Computed values

* CuCd2InSe4 (#8), +1% biaxial strain parallel to (010): r²SCAN+rVV10 total energy per atom referenced to zero strain 1.374 meV per atom, average in-plane stress (tensile positive) 0.842 GPa
* CuAu-ordered copper indium disulfide (#115), +1.5% biaxial strain parallel to (110): DFT-PBEsol total energy per atom referenced to zero strain 1.986 meV per atom, average in-plane stress (tensile positive) 1.031 GPa
* Ag2Al2Se3Te (#5), -1% biaxial strain parallel to (001): PET-OMAD-S (machine-learned potential) total energy per atom referenced to zero strain 1.094 meV per atom, average in-plane stress (tensile positive) -0.675 GPa
* α-NaFeO2-type SrHfN2, -2% biaxial strain parallel to (0001): DFT-PBEsol total energy per atom referenced to zero strain 14.52 meV per atom, average in-plane stress (tensile positive) -8.346 GPa
* ordered Ba0.8Ca0.2Se (#166), shear strain of +2.25% between the [0001] and [1-100] directions: PET-MAD-S 1.6 (machine-learned potential) total energy per atom referenced to zero strain 1.786 meV per atom, shear stress σs 0.740 GPa
* Al2NP (Pmn21), -1.5% biaxial strain in the (001) plane: TPSS total energy per atom referenced to zero strain 6.331 meV per atom, average in-plane stress (tensile positive) -4.653 GPa
* BaMn2Sb2 (#139), +3% strain along the [100] axis, no transverse cell relaxation: MACE-MPA-0 (machine-learned potential) (remark: not the ground state) total energy per atom referenced to zero strain 5.117 meV per atom, axial stress under uniaxial loading (tensile positive) 2.034 GPa
* GaAlNAs (R3m), +1.2% shear strain between [0001] and [11-20]: PET-MAD-S 1.6 (machine-learned potential) total energy per atom referenced to zero strain 0.336 meV per atom, shear stress σs 0.582 GPa
* FeAs2O (#26), -3.6% strain along the [100] axis, no transverse cell relaxation: r²SCAN+D3(BJ) (remark: doubtful: two programs disagree under rVV10) total energy per atom referenced to zero strain 11.85 meV per atom
* ordered Ba0.5Sr0.5O2 (#65), +1% biaxial strain parallel to (100), zero out-of-plane strain: BEEF-vdW total energy per atom referenced to zero strain 1.032 meV per atom, average in-plane stress (tensile positive) 1.357 GPa
* MgAg2Cu (#139), -1.2% biaxial strain parallel to (110): EAM (force field) total energy per atom referenced to zero strain 2.450 meV per atom, average in-plane stress (tensile positive) -1.941 GPa
* In3AlSb2As2 (#160), -1.2% biaxial strain parallel to (0001): MACE-MPA-0 (machine-learned potential) total energy per atom referenced to zero strain 2.480 meV per atom, average in-plane stress (tensile positive) -1.074 GPa
* K2RbBiF6 (#146), +1% biaxial strain parallel to (11-20): MACE-MPA-0 (machine-learned potential) total energy per atom referenced to zero strain 0.454 meV per atom, average in-plane stress (tensile positive) 0.320 GPa
* MgZnIn4O8 (#216), -2.25% strain along the [111] axis, no transverse cell relaxation: r²SCAN+rVV10 total energy per atom referenced to zero strain 5.244 meV per atom, axial stress under uniaxial loading (tensile positive) -5.970 GPa
* HfTaGaC (P-3m1), -0.5% biaxial strain in the (11-20) plane: PET-MAD-S 1.6 (machine-learned potential) total energy per atom referenced to zero strain 0.863 meV per atom, average in-plane stress (tensile positive) -1.756 GPa
* MgCd2Hg2Se5 (#119), -3.6% strain along the [110] axis, no transverse cell relaxation: DFT-PBEsol total energy per atom referenced to zero strain 7.275 meV per atom, axial stress under uniaxial loading (tensile positive) -2.341 GPa
* zinc-blende mercury(II) sulfide, uniaxially strained by -1% along [001]: DFT-PBEsol total energy per atom referenced to zero strain 0.157 meV per atom, axial stress under uniaxial loading (tensile positive) -0.205 GPa
* yttrium monoaluminate (#167), +2.4% biaxial strain parallel to (0001), zero out-of-plane strain: PET-MAD-S 1.6 (machine-learned potential) total energy per atom referenced to zero strain 19.03 meV per atom, average in-plane stress (tensile positive) 11.87 GPa
* MgCdZnO3 (#156), uniaxially strained by +0.75% along [1-100]: DFT-PBEsol total energy per atom referenced to zero strain 0.147 meV per atom, axial stress under uniaxial loading (tensile positive) 0.648 GPa
* indium mononitride, -4.5% biaxial strain parallel to (10-10): DFT-PBEsol total energy per atom referenced to zero strain 43.16 meV per atom, average in-plane stress (tensile positive) -9.848 GPa
* zinc-blende BP (F-43m), -1.6% uniaxial strain along [001]: optB88-vdW total energy per atom referenced to zero strain 2.979 meV per atom, axial stress under uniaxial loading (tensile positive) -4.934 GPa
* InGa2Al3Sb6 (P3m1), +2% biaxial strain in the (11-20) plane: DFT-r2SCAN total energy per atom referenced to zero strain 8.262 meV per atom, average in-plane stress (tensile positive) 2.142 GPa
* Ga3AlPAs3 (#38), -0.75% biaxial strain parallel to (001): PET-OMAD-S+D3(BJ) (machine-learned potential) total energy per atom referenced to zero strain 0.799 meV per atom, average in-plane stress (tensile positive) -0.802 GPa
* zinc monoxide, shear strain of +3% between the [0001] and [11-20] directions: r²SCAN-L total energy per atom referenced to zero strain 1.270 meV per atom, shear stress σs 1.105 GPa
* rhombohedral BiAlO3, +2.4% biaxial strain parallel to (11-20): DFT-r2SCAN total energy per atom referenced to zero strain 10.26 meV per atom, average in-plane stress (tensile positive) 5.845 GPa
* Sn2TaNbO7 (#8), uniaxially strained by +1% along [001]: DFT-PBEsol total energy per atom referenced to zero strain 0.380 meV per atom, axial stress under uniaxial loading (tensile positive) 0.851 GPa
* HgInPTe (#160), +1.5% biaxial strain parallel to (10-10): PET-MAD-S 1.6 (machine-learned potential) total energy per atom referenced to zero strain 4.102 meV per atom, average in-plane stress (tensile positive) 1.407 GPa
* ordered AlP0.6Sb0.4 (#160), -4.5% biaxial strain parallel to (10-10): DFT-HSE06 total energy per atom referenced to zero strain 48.09 meV per atom, average in-plane stress (tensile positive) -7.597 GPa
* ordered ZnS0.5Te0.5 (#115), uniaxially strained by -0.8% along [001]: DFT-PBEsol total energy per atom referenced to zero strain 0.299 meV per atom, axial stress under uniaxial loading (tensile positive) -0.373 GPa
* Ga4Al4TeSe7 (#156), uniaxially strained by -2% along [11-20]: PET-MAD-S 1.6+D3(BJ) (machine-learned potential) total energy per atom referenced to zero strain 2.909 meV per atom, axial stress under uniaxial loading (tensile positive) -1.877 GPa
* MgRuGa (Pmmm), +1.6% biaxial strain in the (100) plane: MACE-MPA-0 (machine-learned potential) total energy per atom referenced to zero strain 3.489 meV per atom, average in-plane stress (tensile positive) 1.870 GPa
* MgLu2GeO6 (R3), -1.2% biaxial strain in the (0001) plane: DFT-r2SCAN total energy per atom referenced to zero strain 4.076 meV per atom, average in-plane stress (tensile positive) -4.960 GPa